DFT results

1. In2LaCsBr6 (R3, #146), neutral vacancy on the Cs sublattice, 40 atoms/cell: hybrid DFT (HSE06) calculated widest gap in the density of states around E_F 2.626 eV, calculated energy gap between occupied and unoccupied states 0.000 eV
2. (010)-oriented CdBeSe2 surface (Pmc21, #26), slab thickness = 20.9 Å: HSE12s valence band maximum below the vacuum level 5.97 eV
3. Cu2YSb2S2O4 (I4/mmm, #139): r2SCAN+D3(BJ) cell length a 3.741 Å, lattice parameter c 23.39 Å
4. Cu2CdGeSe2Te2 (C2), Pb substituting for Ge, 1 in 4: PBE0 (remark: doubtful) calculated widest gap in the density of states around E_F 0.986 eV